Calculated properties

Within r2SCAN+rVV10, CsCdSb [P4/nmm] is found to have a D_calc of 5.67 g/cc, a formation energy with respect to competing phases of -83 meV/atom, a cohesive energy per atom of 2.17 eV atom⁻¹ and a N(EF) of 0.09 per eV per atom.
Within r2SCAN+rVV10, KAuIn₂S₄ [#164] is found to have a D_calc of 5.24 g/cc, a formation energy with respect to competing phases of 6 meV/atom and a cohesive energy per atom of 3.62 eV atom⁻¹.
Within r²SCAN, Ca₃Hf₇C₅O₃N₂ [#123] is found to have a D_calc of 9.89 g/cc, a formation energy with respect to competing phases of 69 meV/atom, a cohesive energy per atom of 7.21 eV atom⁻¹ and a N(EF) of 0.15 per eV per atom.
In experiments on BiSe (hexagonal, P-3m1), the density is 8.4 g/cm³. Within r2SCAN+rVV10, BiSe [Cmcm] is found to have a D_calc of 8.82 g/cc, a cohesive energy per atom of 2.82 eV atom⁻¹ and a N(EF) of 0.474 per eV per atom.